Y on Si's site in a stack of amorphous SiO2 between Mo(110) electrodes with 1.8 more O per nm², 3.9 Å from the electrode's outer plane at interface 1, in the amorphous SiO2, at a site bonded to 4 O, 8.9×10¹³ per cm² by HSE06 (remark: one site in one model; the defect moves or rebonds away from this site) → number of electrons donated to the metal gate by the defect, Bader partitioning -0.43, yttrium Bader charge 2.29 e
P at the (10-11)[1-210] symmetric tilt grain boundary of hcp Ru, one segregated atom for every 0.66 nm² of boundary by PBEsol (remark: only its sign in r2SCAN was checked against measurements) → change in Griffith work of interfacial separation per solute atom (Rice-Wang, negative if embrittling), solute at the energetically preferred site on either fracture surface -2.02 eV
adsorbed PH3 on the clean (001) surface of C54-TiSi2, non-dissociative adsorption, θ = 0.64 nm⁻² by rev-vdW-DF2 (remark: not checked against measurements; the thin slab distorts; the surface is metastable, as it has a lower form; at best metastable, as a reacted form is lower in r2SCAN+rVV10) → adsorption energy E_ads (negative = exothermic) -1.09 eV
Σ9 (114)[1-10] symmetric tilt grain boundary in CsCl-type RuAl by PBEsol (remark: not checked against measurements) → σGB (grain boundary energy) 1.648 J m-2
intermediate in the aqueous cleavage of the Si-O bond of Si(CH3)-O at a corner of the cage Si4O6, whose other corners bear H (a cluster model of a low-k organosilicate) by F⁻, 3 further explicit waters, etchant at 1 mol/L, associative path; at this point: adduct by ωB97M-V/SMD//B3LYP-D4 → WBI of the Si–O bond to the leaving group 0.66, central Si atomic charge (IAO) 1.78 e, leaving O atom charge (IAO) -1.01 e, Si-F Wiberg bond order (new bond) 0.45
adsorbate-free Mo(110), N atom (bonded to 2 C and Si, and to Mo of the surface) of intact adsorbed SiMe3(NMe2), 0.89 nm⁻² coverage by PBEsol ΔSCF on r2SCAN+rVV10 geometries (remark: its lab check passed, but had no case like this; at best metastable, as a reacted form is lower) → N 1s core-level binding energy relative to EF (calibrated against one experimental peak) 399.74 eV
gaseous AlH2Br, name: bromodihydridoaluminium by binary-encounter-Bethe (BEB) theory on Hartree-Fock orbitals with an ωB97M-V threshold (remark: not checked against measurements) → total cross section for ionization by electron impact at 100 eV 7.21 Å², total cross section for ionization by electron impact at 200 eV 5.28 Å², total cross section for ionization by electron impact at 500 eV 2.90 Å², total cross section for ionization by electron impact at 1000 eV 1.71 Å²
amorphous InGaZnO4 of low density (5.24 g/cm³), O atom (bonded to 1 In and 2 Zn; 3.75 Å from the defect) at an O vacancy (charge +2; the missing O was bonded to 1 In and 3 Zn; nearest metals In at 2.2 Å, Zn at 2.3 Å, Zn at 2.4 Å, Zn at 2.5 Å and Ga at 3.6 Å) by LAK on r2SCAN geometries (remark: such values missed their lab check; a learned potential made the glass; includes a lasting rearrangement of the glass; the sign means little, as η is near 1) → C_Q(¹⁷O) 3.83 MHz
AlSb (F-43m), Frank partial of interstitial type, Burgers vector 1/3⟨111⟩, line along ⟨110⟩, fault plane (111), lowest core structure found, dipole array with cores 23 Å apart by HSE06 on r2SCAN geometries (remark: not checked against measurements; a split core, whose energy depends on the cell) → total energy per unit length of dislocation line, E_core + Eel + ESF, Al/Sb core average 0.823 eV/Å
free-standing (-111) slab of monoclinic (P21/c) Hf0.5Zr0.5O2 with 5 cation layers, ordering: alternating Hf/Zr planes, added O (as peroxide): 1 per face per cell, cell area: 44 Å² by r2SCAN+rVV10 (remark: not checked against measurements; rough) → E(triplet) − E(singlet) 3.8 eV
copper adatom on aluminum (111) by transition-state theory on RPBE with r2SCAN+rVV10's prefactor (remark: the same calculation in r2SCAN+rVV10 missed its lab check on barriers; the prefactor is assumed, and may be tenfold off) → Γex per path for adatom exchange with a surface atom at 25 °C 50000 s⁻¹, Γex per path for adatom exchange with a surface atom at 100 °C 1.8e+06 s⁻¹, Γex per path for adatom exchange with a surface atom at 250 °C 1e+08 s⁻¹, Γex per path for adatom exchange with a surface atom at 400 °C 9.8e+08 s⁻¹
a regular Al-O bond near the interface of amorphous Al2O3 on amorphous InGaZn4O7, 2.9 Å into the amorphous Al2O3 from interface 1, total charge 0, reaction: Al-O + H2 → Al-H + H-O by RPBE (remark: one path at one site in one model; not checked against measurements) → relative energy of the transition state (zero: separated neutral site and H2 gas molecule) 1.82 eV, energy of the final state with respect to the neutral site plus free H2 1.68 eV